Simulation summary

When a surface C atom (bonded to 3 H, and to Cl of the adsorbate; 0.4 Å below the adsorbate-free surface's top heavy atom) beside reacted ClF3 (split into CH3Cl (with CH3 from the slab, with no bond to the surface), CH3F (with CH3 from the slab, with no bond to the surface) and 2 × F (on Si)) on α-cristobalite SiO2(101) with 2.4 OSiMe3 and 2.4 OH per nm² (coverage 0.61 per nm²) is calculated with HSE06 ΔSCF on r²SCAN+rVV10 geometries (remark: its lab check passed, but had no case like this; one of several forms of this termination; other products may be lower), the core-level C 1s binding energy (from the vacuum level of the adsorbate-free surface, calibrated to one measured line) is 290.91 eV.